* MgCu3 [P63/mmc]: r2SCAN formation energy from the elements -0.06 eV per atom
* niobium carbide (Nb₅₄C) [P4/mmm], no spin: r2SCAN+rVV10 formation energy from the elements -0.02 eV per atom
* rocksalt CaO [Fm-3m]: r2SCAN formation energy from the elements -3.22 eV per atom [expt.: formation enthalpy -634.9 kJ/mol, or -3.29 eV/atom (cubic, 298 K)]
* scandium zirconium nitride (Sc₃ZrN₄) [Cmmm]: r2SCAN+rVV10 formation energy from the elements -2.24 eV per atom
* silver palladium fluoride (Ag₃PdF₆) [P2₁/c]: r2SCAN formation energy from the elements -1.32 eV per atom
* Bi₂GeO₅ [Cmc2₁]: r2SCAN+D4 formation energy from the elements -1.58 eV per atom
* BaCu3S3 [Pm-3n]: HSE06 formation energy from the elements -0.86 eV per atom
* Ca4Ti4O11 [P1]: r2SCAN formation energy from the elements -3.30 eV per atom
* ThPtGa₃ intermetallic [I4mm]: r2SCAN+rVV10 formation energy from the elements -0.86 eV per atom
* ScGeTe₃ [R-3]: r2SCAN+rVV10 formation energy from the elements -0.77 eV per atom
* hafnium zirconium nickel silicide (Hf₂ZrNi₄Si₄) [Immm]: r2SCAN formation energy from the elements -0.90 eV per atom
* LaTiBi₃ intermetallic [Pbcm]: r2SCAN+rVV10 formation energy from the elements -0.66 eV per atom
* iron cobalt gallium silicide (Fe₄Co₈Ga₃Si) [R-3m]: r2SCAN formation energy from the elements -0.30 eV per atom
* V8Ga [I4/mmm]: r2SCAN formation energy from the elements -0.10 eV per atom
* K2AuP [Cmcm]: r2SCAN formation energy from the elements -0.60 eV per atom
* Cs2Ni(NO3)4 [P-1]: r2SCAN+rVV10 formation energy from the elements -0.86 eV per atom
* ZrFe₃Co₃Ga₆ intermetallic [P-1]: r2SCAN formation energy from the elements -0.28 eV per atom
* hcp Zn [P6₃/mmc], no spin: r2SCAN+rVV10 formation energy from the elements 0.00 eV per atom
* Y6Pd2C [P21/c]: HSE06 formation energy from the elements -0.57 eV per atom
* MgFeIr intermetallic [Cmcm]: r2SCAN formation energy from the elements -0.25 eV per atom
* Ag₃Sn₂Ge₃P₆ [I-43m]: r2SCAN formation energy from the elements -0.07 eV per atom
* Ca23PdHf4O32 [Cmmm]: r2SCAN formation energy from the elements -3.25 eV per atom
* Li₂GeS₃ [P6₁]: r2SCAN formation energy from the elements -1.03 eV per atom
* AgGa₇Si₈O₂₈ [P1]: r2SCAN formation energy from the elements -2.42 eV per atom
* scandium indium sulfide (Sc₃InS₆) [R3]: r2SCAN formation energy from the elements -1.80 eV per atom
* Bi₃SbO₇ [P-1]: r2SCAN formation energy from the elements -1.42 eV per atom
* RuSi₄P₄ [P1]: r2SCAN+rVV10 formation energy from the elements -0.41 eV per atom
* barium yttrium oxide (Ba₂Y₂O₅) [C2/m]: r2SCAN formation energy from the elements -3.35 eV per atom
* AgTaWO6 [R3]: r2SCAN formation energy from the elements -2.25 eV per atom
* MgSc2Te4 [Fd-3m]: r2SCAN formation energy from the elements -1.33 eV per atom
* palladium copper phosphide (Pd₄₈CuP₁₅) [Cm], no spin: r2SCAN formation energy from the elements -0.48 eV per atom
* Bi7MnSb24Se48 [Cm]: r2SCAN+rVV10 formation energy from the elements -0.30 eV per atom